DFT results

formula  system  functional  remark  quadrupole coupling C_Q of ¹⁷O [MHz]
am-InGaZnO₄  O atom (bonded to 2 In, 1 Ga and 1 Zn; 2.61 Å from the defect) at an O vacancy holding one H (charge -1; as H on metal; the missing O was bonded to 3 In and 1 Ga; nearest metals In at 1.6 Å, In at 1.8 Å, In at 2.2 Å, Zn at 3.5 Å and Ga at 3.6 Å)  HSE06 on r²SCAN geometries  such values missed their lab check; a learned potential made the glass; metals trap two of the electrons, and in HSE06 such forms are almost never as stable as charge +1  -1.09